According to r²SCAN+U, the W(PO₄)F (001) surface in #15 (O-terminated, with O and W beneath and, on the other side, PF-terminated, with O beneath) has a γ_avg of 1.18 J/m², an energy of occupied surface states above the valence band maximum of 0.27 eV, a depth of empty surface states below the conduction band minimum of 0.11 eV and an average isotropic surface stress (positive = tensile) of 0.0 N/m.